First-principles data

We ran LDA on substitutional germanium on the cobalt site (Ge(Co)) in a sheet of CoAlCl6 (on 1 of 4 sublattice sites) (remark: doubtful: the cells may be in different spin or electronic states, so their differences needn't come from the stated change) and found that its total spin moment per cell is 10.98 μ_B and its largest local magnetic moment (spin contribution) is 2.619 μ_B.
We ran HSE06 on a neutral Co vacancy in MgZrCo4 in F-43m (24-atom cell) (remark: doubtful) and found that its total spin moment per cell is 22.92 μ_B.
We ran r²SCAN on substitutional rhodium on the copper site (Rh(Cu)) in chalcopyrite CuInS2 (on 1 of 8 sublattice sites) and found that its total spin moment per cell is 2.074 μ_B and its largest local magnetic moment (spin contribution) is 1.243 μ_B.
When substitutional silicon on the gallium site (Si(Ga)) in Ti6Ga2C in No. 225 (on 1 of 8 sublattice sites) is calculated with optPBE-vdW (remark: doubtful), the total spin moment per cell is 5.016 μ_B.
When a neutral Si vacancy (next to 5 Fe and 3 Mn) in MnFeSi in P3m1 (36-atom cell) is calculated with PBEsol (remark: not the ground state; doubtful: the moment doesn't fit the electron count, so bands are partly filled on this k-mesh), the total spin moment per cell is 9.338 μ_B and the largest local magnetic moment (spin contribution) is 2.150 μ_B.
We ran r²SCAN on substitutional nickel on the iron site (Ni(Fe)) in CuFeCl3Br in No. 1 (on 1 of 4 sublattice sites) and found that its total spin moment per cell is 2 μ_B and its largest local magnetic moment (spin contribution) is 3.792 μ_B.
When substitutional cadmium on the titanium site (Cd(Ti)) in K2NiF4-type Sr2TiO4 (on 1 of 5 sublattice sites) is calculated with r²SCAN, the total spin moment per cell is 2 μ_B and the largest local magnetic moment (spin contribution) is 0.319 μ_B.
When neutral antisite uranium on the manganese sublattice (U(Mn)) in Ba2UMnO6 in No. 225 (40-site supercell) is calculated with PBEsol, the total spin moment per cell is 19 μ_B and the largest local magnetic moment (spin contribution) is 3.900 μ_B.
We ran PBEsol+U on substitutional lithium on the zinc site (Li(Zn)) in ZnTa2N4 in No. 141 (on 1 of 4 sublattice sites) (remark: doubtful) and found that its total spin moment per cell is 0.321 μ_B and its largest local magnetic moment (spin contribution) is 0.022 μ_B.
When a neutral Zn vacancy in CaZnTeO5 in C2/c (32-atom cell) is calculated with r²SCAN, the total spin moment per cell is 2 μ_B and the largest local magnetic moment (spin contribution) is 0.348 μ_B.
When a neutral sulfur interstitial (S(i)) in Li2CoGeS4 in No. 7 (32-site supercell) is calculated with SOGGA, the total spin moment per cell is 9.999 μ_B and the largest local magnetic moment (spin contribution) is 2.200 μ_B.
When substitutional iridium on the lead site (Ir(Pb)) in tetragonal PbTiO3 (on 1 of 8 sublattice sites) is calculated with AM05, the total spin moment per cell is 1 μ_B and the largest local magnetic moment (spin contribution) is 0.685 μ_B.